Simulation summary

| Compound | Symmetry | Case | Theory | Remark | Surface formation energy [J m-2] |
|---|---|---|---|---|---|
| CsNa3P4O12·4H2O(010) surface | Imm2 | - | r²SCAN+rVV10 | - | 0.31 |
| AgGaSe2O8(10-1) surface | C2/m | - | r²SCAN+rVV10 | - | 0.56 |
| MnCo4Pb6 | Cm | (110) surface | r2SCAN | - | 0.34 |
| BiAuK2(110) surface | Cmcm | - | r2SCAN | - | 0.31 |
| MgAg2GeO4(101) surface | I-4 | - | r2SCAN | may be polar | 0.95 |
| Nb5B6(101) surface | Cmmm | - | r2SCAN | - | 3.04 |
| In2Te2S(130) surface | Imm2 | - | r²SCAN+rVV10 | - | 0.41 |
| ZrKS2F(100) surface | Pnma | - | r²SCAN+rVV10 | - | 0.25 |